[HSE06] N on O's site in amorphous Ga-Zn oxide (Ga:Zn = 1:5), at an O site originally bonded to Zn at 1.89 Å, Zn at 1.94 Å, Zn at 1.96 Å, Zn at 2.19 Å (remark: a learned potential made the glass; not checked against measurements, and a related check on crystals missed; a single hole may be bound too weakly; one site in one model): transition level ε(+/0) measured down from the CBM = 0.87 eV, transition level ε(0/-) measured down from the CBM = 0.88 eV, transition level ε(+/0) measured from the VBM = 1.71 eV, transition level ε(0/-) measured from the VBM = 1.70 eV
[ωB97M-V//r2SCAN+rVV10] Si(001)-(2×1):H with non-rebonded SB steps, reaction SiCl2(g) + H* → SiHCl2* (insertion in a surface bond) at a surface Si atom at a step's edge, 4.73 nm² cell (remark: not checked against measurements): adsorption energy of the reactant before it reacts (negative values mean binding) = -0.41 eV, reaction energy ΔE, separated reactants → product = -1.54 eV